Task: estimate the optB88-vdW result for MnP-type zirconium monotelluride(100) [#62] (slab thickness = 3.7 Å).
Answer: work function φ 4.4 eV